Simulation summary

Calculations on In on C's site in C (Fd-3m) (in its lowest form at each charge) with DD-r2SCAN yield a lowest principal value of the force dipole tensor at defect charge q = 0 (positive when it dilates the crystal) of 39.6 eV, an intermediate eigenvalue of the elastic dipole tensor in charge state 0 (positive for lattice expansion) of 51.3 eV and a highest principal component of the elastic dipole tensor, P_max (charge state 0, positive for expansion of the host) of 51.3 eV.

Calculations on P on N's site next to interstitial F in wurtzite GaN (P63mc) (in its lowest form at each charge) with HSE06 (remark: not checked against measurements) yield a lowest principal value of the elastic dipole tensor for q = -1, EF = E_VBM (positive = expansive) of 25.2 eV, an intermediate principal double-force moment of the defect (elastic dipole, positive = expansive), charge -1, Fermi level at the top of the valence band of 27.2 eV and a P1 in the -1 charge state for EF = Ev (elastic dipole principal values ordered P1 ≥ P2 ≥ P3, positive for dilatation of the crystal) of 30.7 eV.

With PBEsol, we obtain for a Pt-vacancy complex (V_Cu–Pt_Cu) in fcc copper (ground-state configuration along the migration path) (remark: this method missed its lab check) a lowest principal elastic dipole moment (positive sign: defect expands the lattice) of -0.4 eV, a median of the three elastic dipole tensor eigenvalues (positive when the crystal tends to expand) of 0.4 eV and a P1 (elastic dipole principal values ordered P1 ≥ P2 ≥ P3, positive for dilatation of the crystal) of 0.7 eV.

Calculations on the Si–O complex (Si_Ga–O_P) in zinc-blende gallium monophosphide (F-43m, No. 216) (energetically preferred configuration in each charge state) with r2SCAN (remark: not checked against measurements) yield a lowest principal value of the force dipole tensor at defect charge q = 0 (positive when it dilates the crystal) of -16.1 eV, an intermediate eigenvalue of the elastic dipole tensor in charge state 0 (positive for lattice expansion) of -12.5 eV and a highest principal component of the elastic dipole tensor, P_max (charge state 0, positive for expansion of the host) of 1.0 eV.

Calculations on the O self-interstitial (Oᵢ) in A-lanthanum sesquioxide (energetically preferred configuration in each charge state) with HSE06 (remark: not checked against measurements) yield a lowest principal value of the force dipole tensor at defect charge q = 0 (positive when it dilates the crystal) of 6.6 eV, an intermediate eigenvalue of the elastic dipole tensor in charge state 0 (positive for lattice expansion) of 10.7 eV and a highest principal component of the elastic dipole tensor, P_max (charge state 0, positive for expansion of the host) of 15.4 eV.

Calculations on Mn on Al's site in L12 Al3Sc (Pm-3m) with RPBE (remark: not checked against measurements) yield a lowest principal elastic dipole moment (positive sign: defect expands the lattice) of -0.4 eV, a median of the three elastic dipole tensor eigenvalues (positive when the crystal tends to expand) of -0.4 eV and a P1 (elastic dipole principal values ordered P1 ≥ P2 ≥ P3, positive for dilatation of the crystal) of -0.2 eV.

Calculations on interstitial In in wurtzite ZnO (P63mc) (in the lowest form on its migration path) with PBEsol (remark: depends on the cell's size; not checked against measurements) yield a lowest principal value of the elastic dipole tensor for q = +3, EF = E_VBM (positive = expansive) of 21.0 eV, an intermediate principal double-force moment of the defect (elastic dipole, positive = expansive), charge +3, Fermi level at the top of the valence band of 25.1 eV and a P1 in the +3 charge state for EF = Ev (elastic dipole principal values ordered P1 ≥ P2 ≥ P3, positive for dilatation of the crystal) of 27.0 eV.

Calculations on B on C's site next to interstitial H in 4H-SiC (P63mc) (in its lowest form at each charge) with DD-r2SCAN (remark: not checked against measurements) yield a lowest principal value of the force dipole tensor at defect charge q = 0 (positive when it dilates the crystal) of 5.7 eV, an intermediate eigenvalue of the elastic dipole tensor in charge state 0 (positive for lattice expansion) of 10.5 eV and a highest principal component of the elastic dipole tensor, P_max (charge state 0, positive for expansion of the host) of 11.5 eV.

With r2SCAN, we obtain for a Zn-vacancy complex (V_Ti–Zn_Ti) in alpha-titanium (ground-state configuration along the migration path) (remark: a rival form or path lies close; the same calculation in PBEsol missed its lab check) a lowest principal elastic dipole moment (positive sign: defect expands the lattice) of -8.6 eV, a median of the three elastic dipole tensor eigenvalues (positive when the crystal tends to expand) of -6.3 eV and a P1 (elastic dipole principal values ordered P1 ≥ P2 ≥ P3, positive for dilatation of the crystal) of -5.5 eV.

With HSE06, we obtain for a Zr dopant on a Sc site (Zr_Sc) in cubic scandium sesquioxide (energetically preferred configuration in each charge state) (remark: not checked against measurements) a lowest principal value of the elastic dipole tensor for q = +1, EF = E_VBM (positive = expansive) of 1.7 eV, an intermediate principal double-force moment of the defect (elastic dipole, positive = expansive), charge +1, Fermi level at the top of the valence band of 2.0 eV and a P1 in the +1 charge state for EF = Ev (elastic dipole principal values ordered P1 ≥ P2 ≥ P3, positive for dilatation of the crystal) of 2.1 eV.

With RPBE, we obtain for a Pt dopant on a Ni site (Pt_Ni) in MnP-type nickel monosilicide (Pnma, No. 62) (remark: not checked against measurements) a lowest principal elastic dipole moment (positive sign: defect expands the lattice) of 6.3 eV, a median of the three elastic dipole tensor eigenvalues (positive when the crystal tends to expand) of 6.8 eV and a P1 (elastic dipole principal values ordered P1 ≥ P2 ≥ P3, positive for dilatation of the crystal) of 7.3 eV.

With r2SCAN, we obtain for the N–F complex (Nᵢ–F_O) in baddeleyite-type hafnium(IV) oxide (energetically preferred configuration in each charge state) (remark: the pair may not be bound; the supercell may bias an open shell's anisotropy; not checked against measurements) a lowest principal value of the elastic dipole tensor for q = +3, EF = E_VBM (positive = expansive) of 1.7 eV, an intermediate principal double-force moment of the defect (elastic dipole, positive = expansive), charge +3, Fermi level at the top of the valence band of 11.1 eV and a P1 in the +3 charge state for EF = Ev (elastic dipole principal values ordered P1 ≥ P2 ≥ P3, positive for dilatation of the crystal) of 15.0 eV.

With HSE06, we obtain for technetium substituting for gallium in IGZO (P2/m) (ordered cation distribution, stable (not metastable) configuration for each charge state) (remark: the supercell may bias an open shell's anisotropy; not checked against measurements) a lowest principal value of the force dipole tensor at defect charge q = 0 (positive when it dilates the crystal) of 5.5 eV, an intermediate eigenvalue of the elastic dipole tensor in charge state 0 (positive for lattice expansion) of 6.8 eV and a highest principal component of the elastic dipole tensor, P_max (charge state 0, positive for expansion of the host) of 11.6 eV.

With r2SCAN, we obtain for Cl at an interstitial site (Clᵢ) in C-type yttrium sesquioxide (ground-state configuration along the migration path) (remark: a rival form or path lies close; not checked against measurements) a lowest principal value of the elastic dipole tensor for q = -1, EF = E_VBM (positive = expansive) of 8.5 eV, an intermediate principal double-force moment of the defect (elastic dipole, positive = expansive), charge -1, Fermi level at the top of the valence band of 16.4 eV and a P1 in the -1 charge state for EF = Ev (elastic dipole principal values ordered P1 ≥ P2 ≥ P3, positive for dilatation of the crystal) of 26.6 eV.

With r2SCAN, we obtain for Ag at an interstitial site (Agᵢ) in wurtzite aluminium nitride (P6₃mc, No. 186) (ground-state configuration along the migration path) (remark: not checked against measurements) a lowest principal value of the elastic dipole tensor for q = +1, EF = E_VBM (positive = expansive) of 17.1 eV, an intermediate principal double-force moment of the defect (elastic dipole, positive = expansive), charge +1, Fermi level at the top of the valence band of 18.7 eV and a P1 in the +1 charge state for EF = Ev (elastic dipole principal values ordered P1 ≥ P2 ≥ P3, positive for dilatation of the crystal) of 32.1 eV.

Calculations on the C–In complex (Cᵢ–In_Si) in elemental silicon-I (energetically preferred configuration in each charge state) with DD-r2SCAN yield a lowest principal value of the force dipole tensor at defect charge q = 0 (positive when it dilates the crystal) of 0.0 eV, an intermediate eigenvalue of the elastic dipole tensor in charge state 0 (positive for lattice expansion) of 13.4 eV and a highest principal component of the elastic dipole tensor, P_max (charge state 0, positive for expansion of the host) of 22.1 eV.